Calculated properties

With rev-vdW-DF2//r2SCAN+rVV10, we obtain for the reaction Mo(CO)6 → Mo(CO)5* + CO at a full inhibitor layer of bis(dimethylamino)dimethylsilane (bound by SiMe2(NMe2)2 + H* → SiC4H12N* + C2H7N; 1.8 per nm²) on amorphous Al₂O₃ with 7.2 OH per 100 Å² of surface (cell footprint 1.11 nm²) (remark: not checked against measurements; one patch of a glass that a learned potential made; the slab has a lower form) an apparent activation energy relative to the separated reactants of 1.19 eV, a reaction barrier from the adsorbed state of 1.62 eV, a ΔE, separated reactants → adsorbed products of 0.63 eV and an E(separated products) − E(separated reactants) of 0.84 eV.